Na₂RbP (No. 160)
functional: PET-MAD-S 1.6 (machine-learned potential)
cell volume per atom: 33 Å3/atom

CrZr₆Sb₂ (No. 189)
functional: HISS
cell volume per atom: 21 Å3/atom